At the B3LYP-D4/C-PCM level, the fourth intermediate in the aqueous cleavage of the Si-Si bond of SiH(NH2)2-SiH3 (a cluster model of silicon-rich nitride) by HF (3 further explicit waters, etchant at 1 mol/L, associative path; at this point: with the bond broken and a new group on the center) shows a Si-Si distance (bond to the leaving group) of 4.913 Å.
According to B3LYP-D4/C-PCM, Si(OH)3–Si(SiH3)(GeH3)2 in aqueous solution (starting structure, before any attack on the bond at the dash) has a Si-Si distance (bond to the leaving group) of 2.329 Å.
According to B3LYP-D4/C-PCM, the first transition state in the aqueous cleavage of the Si-Si bond of SiH2F-SiH3 (a cluster model of silicon) by water (helped by H3PO4) (3 further explicit waters, etchant at 1 mol/L, associative path; at this point: Si-O forms and H transfer) has a Si-Si distance (bond to the leaving group) of 2.344 Å, a magnitude of the imaginary frequency of 166 cm-1, a Si-O distance (forming bond) of 1.912 Å and an angle between the forming bond and the bond to the leaving group of 106 degrees.
At the B3LYP-D4/C-PCM level, Si(SiH3)F2-SiH3 (Si cluster model), second transition state of Si-Si bond cleavage by HF2⁻ in aqueous solution (4 further explicit waters, etchant at 1 mol/L, associative path; at this point: Si-F forms and H transfer) shows a Si-Si distance (bond to the leaving group) of 2.377 Å, a magnitude of the imaginary frequency of 198 cm-1, a Si-F distance (forming bond) of 2.295 Å and an angle between the forming bond and the bond to the leaving group of 178 degrees.
At the B3LYP-D4/C-PCM level, Si(SiH3)2(OH)-SiH3 (Si cluster model), second transition state of Si-Si bond cleavage by OH⁻ in aqueous solution (no further explicit waters, etchant at 1 mol/L, associative path; at this point: Si-Si breaks) shows a Si-Si distance (bond to the leaving group) of 2.721 Å and a magnitude of the imaginary frequency of 103 cm-1.
According to B3LYP-D4/C-PCM, transition state 3 for the HF2⁻-mediated scission of the Si–Si bond in Si(OH)3–Si(SiH3)3 (model cluster for Si) in water (3 further explicit waters, etchant at 1 mol/L, associative path; at this point: 3 H transfers) has a Si-Si distance (bond to the leaving group) of 4.024 Å and a magnitude of the imaginary frequency of 1538 cm-1.
At the ωB97X-D3(BJ) level, the gas-phase addition MoOCl3 + Si2H6 → Mo(SiH3O)(SiH3)Cl3 shows a Si-Si distance (broken bond, in the product) of 5.32 Å, a Si-Si Mayer bond order (broken bond, in the product) of 0.00, a Mo-Si distance (new bond in the product) of 2.53 Å, a Mo-Si Mayer bond order (new bond in the product) of 0.92, a Si-O distance (new bond in the product) of 1.68 Å and a Si-O Mayer bond order (new bond in the product) of 0.92.
According to B3LYP-D4/C-PCM, the second intermediate in the aqueous oxidation of the Si-Si bond of SiHF-Si on an edge of a ten-atom cage cut from silicon and capped with H, as on a (100) face (a cluster model of silicon) by H2O2 with F⁻ (3 further explicit waters, etchant at 1 mol/L, its parts already together, multistep oxidation; at this point: adduct) has a Si-Si distance (bond to the leaving group) of 2.367 Å, a Si-O distance (new bond) of 1.936 Å and an angle between the new bond and the bond to the leaving group of 86 degrees.
At the B3LYP-D4/C-PCM level, the first intermediate in the aqueous cleavage of the Si-Si bond of Si(OH)3-SiH(SiH3)2 (a cluster model of silicon) by F⁻ (3 further explicit waters, etchant at 1 mol/L, associative path; at this point: adduct) shows a Si-Si distance (bond to the leaving group) of 2.358 Å, a Si-F distance (new bond) of 1.784 Å and an angle between the new bond and the bond to the leaving group of 86 degrees.
According to B3LYP-D4/C-PCM, the first transition state in the aqueous oxidation of the Si-Si bond of SiH(OH)2-SiH3 (a cluster model of silicon) by H2O2 with F⁻ (3 further explicit waters, etchant at 1 mol/L, its parts already together, multistep oxidation; at this point: Si-O forms and H transfer) has a Si-Si distance (bond to the leaving group) of 2.351 Å, a magnitude of the imaginary frequency of 42 cm-1, a Si-O distance (forming bond) of 2.136 Å and an angle between the forming bond and the bond to the leaving group of 87 degrees.
At the B3LYP-D4/C-PCM level, the first transition state in the aqueous oxidation of the Si-Si bond of Si(OH)3-Si(GeH3)3 (a cluster model of SiGe) by H2O2 (3 further explicit waters, etchant at 1 mol/L, multistep oxidation; at this point: Si-O forms and H transfer) shows a Si-Si distance (bond to the leaving group) of 2.359 Å, a magnitude of the imaginary frequency of 526 cm-1, a Si-O distance (forming bond) of 2.009 Å and an angle between the forming bond and the bond to the leaving group of 84 degrees.
At the B3LYP-D4/C-PCM level, the third intermediate in the aqueous cleavage of the Si-Si bond of SiF3-SiF3 (a cluster model of silicon) by F⁻ (3 further explicit waters, etchant at 1 mol/L, associative path; at this point: with the bond broken and a new group on the center) shows a Si-Si distance (bond to the leaving group) of 5.454 Å, a Si-O distance (new bond) of 1.707 Å and an angle between the new bond and the bond to the leaving group of 43 degrees.
At the B3LYP-D4/C-PCM level, the third transition state in the aqueous cleavage of the Si-Si bond of SiF3-Si(SiH3)(GeH3)2 (a cluster model of SiGe) by F⁻ (3 further explicit waters, etchant at 1 mol/L, associative path; at this point: Si-Si breaks and H transfer) shows a Si-Si distance (bond to the leaving group) of 3.569 Å and a magnitude of the imaginary frequency of 38 cm-1.
According to B3LYP-D4/C-PCM, the third intermediate in the aqueous cleavage of the Si-Si bond of SiH2(NH2)-SiH3 (a cluster model of silicon-rich nitride) by F⁻ (3 further explicit waters, etchant at 1 mol/L, associative path; at this point: adduct) has a Si-Si distance (bond to the leaving group) of 2.451 Å.
According to B3LYP-D4/C-PCM, the fourth transition state in the aqueous cleavage of the Si-Si bond of SiF3-Si(OH)3 (a cluster model of silicon) by F⁻ (3 further explicit waters, etchant at 1 mol/L, associative path; at this point: Si-O forms and H transfer) has a Si-Si distance (bond to the leaving group) of 5.158 Å, a magnitude of the imaginary frequency of 92 cm-1, a Si-O distance (forming bond) of 2.897 Å and an angle between the forming bond and the bond to the leaving group of 53 degrees.
At the B3LYP-D4/C-PCM level, the second transition state in the aqueous cleavage of the Si-Si bond of SiH2(OH)-SiH3 (a cluster model of silicon) by HF with H3O⁺ (3 further explicit waters, etchant at 1 mol/L, its parts already together, associative path; at this point: Si-Si breaks and 3 H transfers) shows a Si-Si distance (bond to the leaving group) of 2.950 Å and a magnitude of the imaginary frequency of 136 cm-1.